Within hybrid DFT (HSE06), Sn<sub>4</sub>CGe<sub>3</sub> (P3m1, No. 156) (+5.4% shear strain between [0001] and [1-100]) is found to have an electronic DOS in a window of about ±0.2 eV centered on the Fermi energy of 0.100 states/eV per atom, a strain energy of 7.439 meV/atom and a shearing stress of 1.740 GPa.
Within DFT (PBEsol), CaPd<sub>2</sub>SiP (I4mm, No. 107) (-1% uniaxial strain along [100]) is found to have an electronic DOS in a window of about ±0.2 eV centered on the Fermi energy of 0.454 states/eV per atom, a strain energy of 0.732 meV/atom and a σ (uniaxial, tension positive) of -1.346 GPa.
V<sub>4</sub>MoGe<sub>3</sub> (vanadium molybdenum germanide) (I4/mcm, No. 140) was studied in DFT (PBEsol), where its c<sub>33</sub> equals 345.7 GPa, its c<sub>44</sub> equals 96.26 GPa, its ν (Hill average) equals 0.255, its polycrystalline longitudinal elastic wave velocity v<sub>l</sub> equals 6.737 km/s, its polycrystalline transverse sound velocity equals 3.864 km/s and its Debye temperature from elastic constants equals 533.0 K.
Within hybrid DFT (HSE06), Y2W (I4/mmm) (at 8 GPa) is found to have a calculated VBM–CBM gap of 0.0 eV.
Within EAM (force field), TiTaFeCo intermetallic (F-43m, No. 216) (-3% biaxial strain in the (001) plane) is found to have a mean atomic volume of 14 Å³ per atom.
Within CHGNet 0.3.0 (machine-learned potential), NbW2Mo4 (C2/m) is found to have a mean atomic volume of 16 Å³ per atom.
TiPtSi<sub>2</sub> (titanium platinum silicide) (Pmmm, No. 47) was studied in DFT (r2SCAN), where its electronic DOS in a window of about ±0.2 eV centered on the Fermi energy equals 0.514 states/eV per atom and its Fermi-surface average of v<sub>F</sub> equals 4.934 10⁵ m/s.
LaFeGa<sub>5</sub> intermetallic (P4/mmm, No. 123) was studied in DFT (PBEsol) (remark: not the ground state; doubtful), where its crystallographic density D<sub>x</sub> equals 7.094 g/cm³, its ⟨d<sub>NN</sub>⟩ equals 2.635 Å, its unit-cell parameter a equals 4.275 Å, its c equals 6.960 Å and its average distance from the La site to its 14 nearest neighbors equals 3.123 Å.